Q: What does HSE06 hybrid DFT give for Mg15Rh3Cu2Hg (space group C2/m)?
A: The enthalpy of formation is -0.23 eV per atom.

Q: What does r2SCAN meta-GGA give for tetragonal TiHg (space group P4/mmm, #123)?
A: The enthalpy of formation is -0.13 eV per atom.

Task: estimate the r2SCAN meta-GGA result for Zr3Co3Zn2Hg (space group Amm2) (remark: doubtful).
Answer: enthalpy of formation -0.20 eV per atom

Q: What does rev-vdW-DF2 give for orthorhombic V2Pd3 (space group Cmcm, #63) (remark: doubtful: it includes the strain energy of another functional's geometry)?
A: The enthalpy of formation is -0.19 eV per atom.

Task: estimate the SCAN+rVV10 result for monoclinic CuNb2Se6 (space group C2/m, #12) (remark: doubtful: it includes the strain energy of another functional's geometry).
Answer: enthalpy of formation -0.66 eV per atom

Q: What does r2SCAN meta-GGA give for tetragonal Cr5Ir (space group P4/mmm, #123) (remark: doubtful: it includes the strain energy of another functional's geometry)?
A: The enthalpy of formation is 0.10 eV per atom.

Task: estimate the r2SCAN meta-GGA result for Y2Pd2Au (space group P4/mbm).
Answer: enthalpy of formation -0.94 eV per atom

Task: estimate the r2SCAN meta-GGA result for tetragonal Zr2NbSi2 (space group P4/mbm, #127).
Answer: enthalpy of formation -0.91 eV per atom

Task: estimate the SevenNet-l3i5 (machine-learned potential) result for trigonal Cs2SO3 (space group P-3m1, #164).
Answer: enthalpy of formation -1.70 eV per atom
In experiments on Cs2SO3 (phase not stated), the formation enthalpy is -1134.7 kJ/mol (single crystal, 298 K).

Q: What does PET-OMat-S (machine-learned potential) give for Sr4SbBr5 (space group C2/m)?
A: The enthalpy of formation is -1.98 eV per atom.

Q: What does mBEEF give for chalcopyrite ZnGeSb2 (space group I-42d, #122)?
A: The enthalpy of formation is -0.03 eV per atom.

Q: What does OFR2 give for tetragonal Pd2AgZn (space group P4/mmm, #123) (remark: doubtful: it includes the strain energy of another functional's geometry)?
A: The enthalpy of formation is -0.35 eV per atom.

Q: What does PET-OMat-S (machine-learned potential) give for orthorhombic Cd3HgSe2S2 (space group Amm2, #38)?
A: The enthalpy of formation is -0.51 eV per atom.

Task: estimate the PET-MAD-S 1.6 (machine-learned potential) result for orthorhombic VMo11 (space group Immm, #71).
Answer: enthalpy of formation -0.04 eV per atom

Q: What does GGA-PBEsol give for monoclinic La4Bi2AsN2 (space group C2/m, #12)?
A: The enthalpy of formation is -1.19 eV per atom.

Q: What does GGA-PBEsol give for monoclinic Lu2SiGeO7 (space group Cm, #8)?
A: The enthalpy of formation is -2.98 eV per atom.

Task: estimate the rVV10 result for PdSnSe2 (space group R-3m) (remark: doubtful: it includes the strain energy of another functional's geometry).
Answer: enthalpy of formation -0.27 eV per atom

Q: What does r2SCAN-L give for an atomically thin sheet of monoclinic Hf2S3Te (space group C2/m, #12) (thickness 1 layer) (remark: doubtful: it includes the strain energy of another functional's geometry)?
A: The enthalpy of formation is -1.55 eV per atom.

Task: estimate the r2SCAN meta-GGA result for hexagonal PtAu (space group P63/mmc, #194).
Answer: enthalpy of formation 0.03 eV per atom

Q: What does SevenNet-0 (machine-learned potential) give for orthorhombic KNi2TeSe (space group Cmcm, #63)?
A: The enthalpy of formation is -0.53 eV per atom.

Task: estimate the r2SCAN meta-GGA result for rhombohedral RbNa2Au3Sb2 (space group R-3m, #166).
Answer: enthalpy of formation -0.50 eV per atom

Q: What does r2SCAN meta-GGA give for Ti4MnCo5 (space group P4/mmm)?
A: The enthalpy of formation is -0.41 eV per atom.

Task: estimate the MACE-MPA-0 (machine-learned potential) result for tetragonal YScSb (space group P4/nmm, #129).
Answer: enthalpy of formation -0.88 eV per atom

Q: What does r2SCAN meta-GGA give for HfZrTi2Cu4Si8 (space group I4mm)?
A: The enthalpy of formation is -0.46 eV per atom.